Calculated properties

compound  space group  system  theory  result
(110) Rh$_{4}$PdAl$_{5}$ surface  #123  6.3 Å thick layer  PBEsol  average DOS within approximately ±0.2 eV of the Fermi level 0.534 states/eV per atom
Sr2Pd2Ga  Immm  (100) surface, 8.6 Å film  LDA  average DOS within approximately ±0.2 eV of the Fermi level 0.658 states/eV per atom
(100) Fe$_{5}$Rh surface  #12  12.9 Å thick layer  r2SCAN  average DOS within approximately ±0.2 eV of the Fermi level 0.532 states/eV per atom; spin polarization P close to the Fermi level -51.10 %; largest local magnetic moment (spin contribution) 3.279 Bohr magnetons
CaAuCuGe2  I-4m2  -  r2SCAN  average DOS within approximately ±0.2 eV of the Fermi level 0.295 states/eV per atom
(11$\bar{2}$0) SrLaTeSe surface  #160  6.6 Å thick layer  HSE06  average DOS within approximately ±0.2 eV of the Fermi level 0.316 states/eV per atom
(110) MnAuCuAl surface  #216  4.3 Å thick layer  LDA  average DOS within approximately ±0.2 eV of the Fermi level 0.524 states/eV per atom; largest local magnetic moment (spin contribution) 4.003 Bohr magnetons
Y$_{3}$Cu$_{2}$  #65  -  PBEsol  average DOS within approximately ±0.2 eV of the Fermi level 1.014 states/eV per atom
(110) Ba$_{3}$MgAg$_{2}$ surface  #123  11.4 Å thick layer  PBEsol  average DOS within approximately ±0.2 eV of the Fermi level 1.110 states/eV per atom
(11$\bar{2}$0) CoPt$_{3}$Ni$_{3}$ surface  #160  6.6 Å thick layer  LDA  average DOS within approximately ±0.2 eV of the Fermi level 1.633 states/eV per atom; spin polarization P close to the Fermi level -54.09 %; largest local magnetic moment (spin contribution) 1.988 Bohr magnetons
(11$\bar{2}$0) CoAuIn$_{3}$ surface  #156  4.5 Å thick layer  r2SCAN  average DOS within approximately ±0.2 eV of the Fermi level 0.748 states/eV per atom
Sc5SnTe5  C2/m  (100) surface, 12.2 Å film  HSE12s  average DOS within approximately ±0.2 eV of the Fermi level 0.354 states/eV per atom
SrLa$_{2}$Cu$_{6}$  #191  -  BEEF-vdW  average DOS within approximately ±0.2 eV of the Fermi level 0.664 states/eV per atom
ZrNiCuAl  #216  -  r2SCAN+rVV10  average DOS within approximately ±0.2 eV of the Fermi level 0.418 states/eV per atom; average Fermi velocity 3.904 10⁵ m/s
(001) Pd$_{4}$Te surface  #114  14.4 Å thick layer  PBEsol  average DOS within approximately ±0.2 eV of the Fermi level 0.611 states/eV per atom
(100) ZrTiSn surface  #139  4.0 Å thick layer  HISS  average DOS within approximately ±0.2 eV of the Fermi level 0.330 states/eV per atom; spin polarization P close to the Fermi level 20.35 %
RuCo2PtAl4  -  (11-20) film, about 8 Å thick ({110} on the underlying cubic axes), with Si for the outermost Al  HSE06  average DOS within approximately ±0.2 eV of the Fermi level 0.219 states/eV per atom; spin polarization P close to the Fermi level 36.62 %; largest local magnetic moment (spin contribution) 1.709 Bohr magnetons